DFT results

Within r2SCAN, Sn<sub>3</sub>ZnLa<sub>3</sub> (No. 12) is found to have an incompressibility of 58 GPa.
Within r2SCAN, Y3Rh2Ir7 (R-3m) is found to have an incompressibility of 221 GPa.